First-principles data

Q: What does a collision-limit estimate on CCSD(T)//PBE0-D3(BJ) with Lindemann falloff give for the gas-phase reaction dmbd → CH3C(CH2)CCH2 + CH3 (dmbd: 2,3-dimethylbutadiene) (remark: not checked against measurements)?
A: The log10(k_max / s⁻¹) at 300 °C in 100 Pa N2, with k_max an upper bound on the rate constant is -15.0.

Task: estimate the a collision-limit estimate on CCSD(T)//PBE0-D3(BJ) with Lindemann falloff result for the gas-phase reaction SiBr3I → SiBr2I + Br (remark: not checked against measurements).
Answer: log10(k_max / s⁻¹) at 300 °C in 100 Pa N2, with k_max an upper bound on the rate constant -16.3

Q: What does a collision-limit estimate on PBE0-D3(BJ) with Lindemann falloff give for the gas-phase reaction MoO2Br → MoO2 + Br (remark: not checked against measurements)?
A: The log10(k_max / s⁻¹) at 300 °C in 100 Pa N2, with k_max an upper bound on the rate constant is -21.4.

Q: What does a collision-limit estimate on r2SCAN-D4//PBE0-D3(BJ) with Lindemann falloff give for the gas-phase reaction C2H6 → C2H5 + H (remark: not checked against measurements)?
A: The log10(k_max / s⁻¹) at 300 °C in 100 Pa N2, with k_max an upper bound on the rate constant is -19.1.

Q: What does a collision-limit estimate on r2SCAN-D4//PBE0-D3(BJ) with Lindemann falloff give for the gas-phase reaction Al(CH3CH(CH2)CH3)Cl2 → Al(CH3CH(CH2)CH3)Cl + Cl (remark: not checked against measurements)?
A: The log10(k_max / s⁻¹) at 300 °C in 100 Pa N2, with k_max an upper bound on the rate constant is -27.8.

Q: What does a collision-limit estimate on CCSD(T)//PBE0-D3(BJ) with Lindemann falloff give for the gas-phase reaction MoCp2Cl2 → MoCpCl2 + Cp (remark: not checked against measurements; the products need a change of spin)?
A: The log10(k_max / s⁻¹) at 300 °C in 100 Pa N2, with k_max an upper bound on the rate constant is -3.8.

Task: estimate the a collision-limit estimate on r2SCAN-D4//PBE0-D3(BJ) with Lindemann falloff result for the gas-phase reaction Al(dmap)I2 → Al(dmap)I + I (dmap: 1-dimethylamino-2-propoxide) (remark: not checked against measurements).
Answer: log10(k_max / s⁻¹) at 300 °C in 100 Pa N2, with k_max an upper bound on the rate constant -15.0

Task: estimate the a collision-limit estimate on ωB97M-V//PBE0-D3(BJ) with Lindemann falloff result for the gas-phase reaction cyclo[C(CH3)CH2CH2CHCHCH] → cyclo[C(CH3)CH2CHCHCHCH] + H (remark: not checked against measurements).
Answer: log10(k_max / s⁻¹) at 300 °C in 100 Pa N2, with k_max an upper bound on the rate constant -11.8

Task: estimate the transition-state theory on ωB97M-V//PBE0-D3(BJ) with Lindemann falloff result for the gas-phase reaction Al(iPr-amd)I2 → Al(CH3)I2 + CH3CH(CH3)NCNCH(CH3)CH3 (iPr-amd: N,N'-diisopropylacetamidinate) (remark: this method missed its lab check on main-group rates; the saddle lies below the separated products; a bond opens before this saddle, over an unknown barrier).
Answer: log10(k_max / s⁻¹) at 300 °C in 100 Pa N2, with k_max an upper bound on the rate constant -10.1

Q: What does a collision-limit estimate on ωB97M-V//PBE0-D3(BJ) with Lindemann falloff give for the gas-phase reaction cyclo[CH(SiCl3)CHCHCHCH] → Cp + SiCl3 (remark: not checked against measurements)?
A: The log10(k_max / s⁻¹) at 300 °C in 100 Pa N2, with k_max an upper bound on the rate constant is -9.2.

Task: estimate the a collision-limit estimate on r2SCAN-D4//PBE0-D3(BJ) with Lindemann falloff result for the gas-phase reaction Co(EtCp)2 → Co(cyclo[C(CH2)CHCHCHCH])(EtCp) + CH3 (remark: not checked against measurements; a ground state's spin is unsure).
Answer: log10(k_max / s⁻¹) at 300 °C in 100 Pa N2, with k_max an upper bound on the rate constant -2.0

Q: What does a collision-limit estimate on ωB97M-V//PBE0-D3(BJ) with Lindemann falloff give for the gas-phase reaction TaCp(CO)4 → TaCp(CO)3 + CO (remark: not checked against measurements; a ground state's spin is unsure; the products need a change of spin)?
A: The log10(k_max / s⁻¹) at 300 °C in 100 Pa N2, with k_max an upper bound on the rate constant is 2.6.

Task: estimate the a collision-limit estimate on r2SCAN-D4//PBE0-D3(BJ) with Lindemann falloff result for the gas-phase reaction Al(dmap)I2 → Al(CH3NCH2CH(CH3)O)I2 + CH3 (dmap: 1-dimethylamino-2-propoxide) (remark: not checked against measurements).
Answer: log10(k_max / s⁻¹) at 300 °C in 100 Pa N2, with k_max an upper bound on the rate constant -5.4

Q: What does a collision-limit estimate on CCSD(T)//PBE0-D3(BJ) with Lindemann falloff give for the gas-phase reaction AlCpI2 → AlI2 + Cp (remark: not checked against measurements)?
A: The log10(k_max / s⁻¹) at 300 °C in 100 Pa N2, with k_max an upper bound on the rate constant is -9.7.

Q: What does a collision-limit estimate on ωB97M(2)//PBE0-D3(BJ) with Lindemann falloff give for the gas-phase reaction cyclo[CH2CH2CH2CH2CH2CH2CHCH] → cyclo[CH2CH2CH2CH2CH2CHCHCH] + H (remark: not checked against measurements)?
A: The log10(k_max / s⁻¹) at 300 °C in 100 Pa N2, with k_max an upper bound on the rate constant is -15.4.

Q: What does a collision-limit estimate on PBE0-D3(BJ) with Lindemann falloff give for the gas-phase reaction Ni(CH2CHCH2)Cp → Ni(CH2CHCH2) + Cp (remark: not checked against measurements)?
A: The log10(k_max / s⁻¹) at 300 °C in 100 Pa N2, with k_max an upper bound on the rate constant is -12.8.

Q: What does a collision-limit estimate on ωB97M-V//PBE0-D3(BJ) with Lindemann falloff give for the gas-phase reaction PtO → Pt + O (remark: not checked against measurements; spin-orbit coupling is treated only roughly; a ground state's spin is unsure)?
A: The log10(k_max / s⁻¹) at 300 °C in 100 Pa N2, with k_max an upper bound on the rate constant is -22.4.

Q: What does a collision-limit estimate on ωB97M-V//PBE0-D3(BJ) with Lindemann falloff give for the gas-phase reaction PtCl2(CO)2 → PtCl2(CO) + CO (remark: not checked against measurements)?
A: The log10(k_max / s⁻¹) at 300 °C in 100 Pa N2, with k_max an upper bound on the rate constant is 0.8.

Task: estimate the a collision-limit estimate on r2SCAN-D4//PBE0-D3(BJ) with Lindemann falloff result for the gas-phase reaction Al(CH3CH(CH2)CH3)2(iPr-amd) → Al(CH3CH(CH3)NC(CH3)NCHCH3)(CH3CH(CH2)CH3)2 + CH3 (iPr-amd: N,N'-diisopropylacetamidinate) (remark: not checked against measurements).
Answer: log10(k_max / s⁻¹) at 300 °C in 100 Pa N2, with k_max an upper bound on the rate constant -5.9

Q: What does a collision-limit estimate on r2SCAN-D4//PBE0-D3(BJ) with Lindemann falloff give for the gas-phase reaction Al(CH2CHCH2)I2 → Al(CH2CHCH2)I + I (remark: not checked against measurements)?
A: The log10(k_max / s⁻¹) at 300 °C in 100 Pa N2, with k_max an upper bound on the rate constant is -11.3.

Q: What does a collision-limit estimate on r2SCAN-D4//PBE0-D3(BJ) with Lindemann falloff give for the gas-phase reaction CH3CHCHCCH → CH3CHCCCH + H (remark: not checked against measurements)?
A: The log10(k_max / s⁻¹) at 300 °C in 100 Pa N2, with k_max an upper bound on the rate constant is -17.8.

Task: estimate the a collision-limit estimate on CCSD(T)//PBE0-D3(BJ) with Lindemann falloff result for the gas-phase reaction IrH(CO)4 → Ir(CO)4 + H (remark: not checked against measurements).
Answer: log10(k_max / s⁻¹) at 300 °C in 100 Pa N2, with k_max an upper bound on the rate constant -11.9

Q: What does a collision-limit estimate on ωB97M(2)//PBE0-D3(BJ) with Lindemann falloff give for the gas-phase reaction SiBrI3 → SiBrI2 + I (remark: not checked against measurements)?
A: The log10(k_max / s⁻¹) at 300 °C in 100 Pa N2, with k_max an upper bound on the rate constant is -9.8.

Task: estimate the a collision-limit estimate on ωB97M-V//PBE0-D3(BJ) with Lindemann falloff result for the gas-phase reaction CH3CH2CH2CH2CH3 → CH3CH2CH2CH2 + CH3 (remark: not checked against measurements).
Answer: log10(k_max / s⁻¹) at 300 °C in 100 Pa N2, with k_max an upper bound on the rate constant -14.4

Q: What does a collision-limit estimate on r2SCAN-D4//PBE0-D3(BJ) with Lindemann falloff give for the gas-phase reaction NbF5 → NbF4 + F (remark: not checked against measurements)?
A: The log10(k_max / s⁻¹) at 300 °C in 100 Pa N2, with k_max an upper bound on the rate constant is -30.9.

Q: What does a collision-limit estimate on ωB97M-V//PBE0-D3(BJ) with Lindemann falloff give for the gas-phase reaction TaH3Cp2 → TaH3Cp + Cp (remark: not checked against measurements)?
A: The log10(k_max / s⁻¹) at 300 °C in 100 Pa N2, with k_max an upper bound on the rate constant is -19.5.

Task: estimate the a collision-limit estimate on ωB97M-V//PBE0-D3(BJ) with Lindemann falloff result for the gas-phase reaction SiI(CH3)3 → SiI(CH3)2 + CH3 (remark: not checked against measurements).
Answer: log10(k_max / s⁻¹) at 300 °C in 100 Pa N2, with k_max an upper bound on the rate constant -16.4

Task: estimate the a collision-limit estimate on ωB97M(2)//PBE0-D3(BJ) with Lindemann falloff result for the gas-phase reaction cyclo[C(CH3)(SiCl3)CHCHCHCH] → MeCp + SiCl3 (remark: not checked against measurements).
Answer: log10(k_max / s⁻¹) at 300 °C in 100 Pa N2, with k_max an upper bound on the rate constant -7.7

Q: What does a collision-limit estimate on ωB97M-V//PBE0-D3(BJ) with Lindemann falloff give for the gas-phase reaction Ru(CH2CHCHCH2)(PhEt) → Ru(CH2CHCHCH2) + PhEt (PhEt: ethylbenzene) (remark: not checked against measurements; unsure, as CCSD(T) disagrees)?
A: The log10(k_max / s⁻¹) at 300 °C in 100 Pa N2, with k_max an upper bound on the rate constant is -7.5.

Q: What does a collision-limit estimate on ωB97M-V//PBE0-D3(BJ) with Lindemann falloff give for the gas-phase reaction Al(C2H5)I2 → AlI2 + C2H5 (remark: not checked against measurements)?
A: The log10(k_max / s⁻¹) at 300 °C in 100 Pa N2, with k_max an upper bound on the rate constant is -9.6.

Q: What does a collision-limit estimate on r2SCAN-D4//PBE0-D3(BJ) with Lindemann falloff give for the gas-phase reaction SiCl3N(CH3)2 → SiCl3N(CH2)(CH3) + H (remark: not checked against measurements)?
A: The log10(k_max / s⁻¹) at 300 °C in 100 Pa N2, with k_max an upper bound on the rate constant is -16.2.

Task: estimate the a collision-limit estimate on ωB97M(2)//PBE0-D3(BJ) with Lindemann falloff result for the gas-phase reaction MoF4 → MoF3 + F (remark: not checked against measurements).
Answer: log10(k_max / s⁻¹) at 300 °C in 100 Pa N2, with k_max an upper bound on the rate constant -23.4